[LAK ΔSCF on r²SCAN geometries] amorphous InGaZnO4 of low density (5.24 g/cm³), Ga atom (neighbours O at 1.82, 1.82 and 1.83 Å; H at 1.63 Å; nearest metal Zn at 2.66 Å; 1.63 Å from the defect) at interstitial H (charge -1; as H on metal; nearest metals Ga at 1.6 Å, Zn at 1.7 Å, In at 3.3 Å, Ga at 3.4 Å and In at 3.4 Å) (remark: not checked against measurements; a learned potential made the glass; usually not the lowest form at this charge; without the cell's charged background, about 0.2 eV higher per unit of positive charge): core-level Ga 2p binding-energy shift (relative to its element's mean in the defect-free film) = -0.05 eV